Simulation summary

Rh (No. 225), step along [001] on the (110) surface, non-reconstructed (430) vicinal slab, 1 ML step height, 9.3 Å terrace width
functional: r²SCAN+rVV10 on rescaled PBEsol geometries
remark: run without spin, though a magnetic state lies lower; rough, as it depends on the slab's thickness; such dipoles came out smaller than the few measured ones
dipole moment per step-edge period μ<sub>step</sub> (positive for a work function decrease): 0.012 D